First-principles data

optB88-vdW predicts that Nb2VRu3Si3 [Amm2] (remark: doubtful: it includes the strain energy of another functional's geometry) has a formation energy of -0.50 eV/atom.